DFT results

| compound | symmetry | method | volume [Å³ per atom] |
|---|---|---|---|
| SnPbS3 | Pnma, orthorhombic | r2SCAN+rVV10 | 23.5 |